Calculated properties

[r²SCAN+rVV10] SbTe in P-3m1, No. 164: volume = 32 Å³/atom
[r2SCAN] L12 YPt3 in Pm-3m, (110) surface, ending in half a plane of Pt over YPt: work function = 4.3 eV